DFT results

Crystal; Space group; Case; Theory; Electron work function [eV]
SrZn4Ge; P-6m2; (11-20) surface; DFT (r2SCAN); 3.79